First-principles data

a free-standing (110) film of 6 cation layers cut from rutile (P42/mnm) GeO2, 2×1 cell, bare, doped with 2 N for O and 1 O vacancy per 36 Å² cell, dopants in the second cation layer by PBEsol on r2SCAN+rVV10 geometries (remark: not checked against measurements) → E_sol (NH₃ in, H₂O out) 2.008 eV per N, change in vacuum-level offset upon doping (face nearer the dopants minus far face) -1.52 eV
freestanding (0001)-oriented film of wurtzite ZnO (P63mc, 7 cation layers thick), 2×2 cell, with 2 × (OH⁻ added on the positive face and H⁺ added on the negative face), doped with 2 N for O and 1 O vacancy per 36 Å² cell, dopants in the outermost cation layer at the polarization's positive face by r2SCAN+rVV10 (remark: not checked against measurements) → E_sol (NH₃ in, H₂O out) 1.196 eV per N
substrate-free HfO₂ film 6 cation layers thick, cut parallel to the (111) plane of the monoclinic P21/c crystal, bare, doped with 2 N for O and 1 O vacancy per 49 Å² cell, dopants in the second cation layer by PBEsol on r2SCAN+rVV10 geometries (remark: not checked against measurements; includes a lasting rearrangement of the host; includes a move of the O vacancy to the surface) → E_sol (NH₃ in, H₂O out) 2.652 eV per N, change in vacuum-level offset upon doping (face nearer the dopants minus far face) -0.70 eV